Computed values

formula  symmetry  theory  surface energy per unit area [J/m^2]
AlTaO4 (10-11)  P3_121, trigonal  DFT (r2SCAN)  1.0